DFT results

Calculations on the (110) monoclinic NiCuO₂ surface in C2/m (O-terminated, with CuNi beneath) with r²SCAN+U yield a magnetic moment within the atomic spheres of the uppermost Cu atoms of 0.43 μB and a magnetic moment within the atomic spheres of the uppermost Ni atoms of 1.59 μB.

With r2SCAN meta-GGA, we obtain for the (110) cubic In₃Pu surface in Pm3̄m (terminated by a half layer of PuIn, with 2 In beneath) a magnetic moment within the atomic spheres of the uppermost Pu atoms of 5.49 μB.

Calculations on the (0001) surface of Ba6Os2ON6 in R-3 (ending in Ba3OsN3 over O) with r2SCAN meta-GGA yield a magnetic moment within the atomic spheres of the uppermost Os atoms of 0.18 μB.

Calculations on the (100) surface of NiNb2O6 in Pbcn (ending in O over Nb) with r²SCAN+U yield a magnetic moment within the atomic spheres of the uppermost Ni atoms of 1.69 μB.